First-principles data

PET-MAD-S 1.6 (machine-learned potential) gives GeHf (P-3m1, trigonal) a lowest q = 0 optical phonon frequency ν<sub>opt</sub> (minus sign if imaginary) of 75.02 cm⁻¹.
DFT-PBEsol predicts that N<sub>5</sub>Nb<sub>4</sub>Ta (C2/m, monoclinic) has a unit cell dimension a of 10.33 angstrom, a b of 3.057 angstrom, a lattice constant c of 7.634 angstrom, a calculated density of 9.816 g/cm3, an average nearest-neighbor distance ⟨d<sub>NN</sub>⟩ of 2.154 angstrom and an angle β between the conventional lattice vectors a and c of 119.1 deg.
DFT (LDA) predicts that C<sub>2</sub>HfW (R-3m, rhombohedral) has a lowest q = 0 optical phonon frequency ν<sub>opt</sub> (minus sign if imaginary) of 103.3 cm⁻¹.
DFT-PBE gives LiNaNbO<sub>6</sub>Ta (R3, rhombohedral) (+3.6% uniaxial strain along [0001], other dimensions held) a computed E<sub>g</sub>^dir of 4.284 eV.
DFT-PBE gives HfO<sub>8</sub>Zr<sub>3</sub> (I-42m, tetragonal) (remark: doubtful) a hole effective mass (harmonic mean over directions) of 1.528 m_0.
DFT-PBEsol gives CoO<sub>5</sub>SrY<sub>2</sub> (Immm, orthorhombic) a lowest q = 0 optical phonon frequency ν<sub>opt</sub> (minus sign if imaginary) of -39.15 cm⁻¹.
LDA (VWN) gives Bi<sub>2</sub>Zn<sub>3</sub> (Pn-3m, cubic) (at 6 GPa) a computed band-gap energy of 0.0 eV.
PET-OMat-S (machine-learned potential) predicts that Fe<sub>2</sub>MnNi<sub>8</sub>Pt (P4mm, tetragonal) (remark: without LO-TO splitting) has a top zone-centre optical mode of 276 cm⁻¹.